DFT results

[SevenNet-l3i5 (machine-learned potential)] trigonal Cu2O4PbZn (P-3m1, No. 164): lowest ω_opt(Γ) (< 0 if imaginary) = 27.60 cm^-1